First-principles data

magnesium oxide (space group #166), neutral Li at an interstitial site (Liᵢ), -2.4% biaxial strain in the (111) plane, 32-atom supercell by GGA-PBE (remark: doubtful) → total spin magnetic moment of the cell 0.122 μB, largest local magnetic moment (spin contribution) 0.002 μB
disilicon dinitride oxide (space group #36), Sb-on-Si substitution (Sb_Si), substitution level 1/12 by LDA → total spin magnetic moment of the cell 1 μB, largest local magnetic moment (spin contribution) 0.197 μB